cubic B4CuPd12 [#204] | r2SCAN | NN Pd–B separation 2.08 Å | NN Pd–Cu separation 2.79 Å
orthorhombic Ba2In4IrPd [#38] | r2SCAN | NN Ir–In separation 2.78 Å | NN Pd–In separation 2.81 Å | NN Ba–Ir separation 3.12 Å | NN Ba–Pd separation 3.15 Å
CaCu3Cr4O12 [Im-3] | r2SCAN+U | NN Cu–O separation 1.86 Å | NN Cr–O separation 1.94 Å | NN Ca–O separation 2.57 Å
orthorhombic CoMnSn [#59] | r2SCAN | NN Co–Sn separation 2.50 Å | NN Mn–Co separation 2.58 Å
tetragonal FeIn4Rh5 [#123] | r2SCAN | NN Fe–Rh separation 2.61 Å | NN Rh–In separation 2.76 Å
monoclinic In2Te6Zr3 [#12] | r2SCAN+rVV10 | NN Zr–Te separation 2.92 Å | NN In–Te separation 3.23 Å
K2PuO2Cl4 [C2/m] | r2SCAN+U | NN Pu–O separation 1.73 Å | NN Pu–Cl separation 2.68 Å | NN K–Cl separation 3.24 Å
monoclinic B8O [#11] | r2SCAN | NN B–O separation 1.45 Å | NN B–B separation 1.68 Å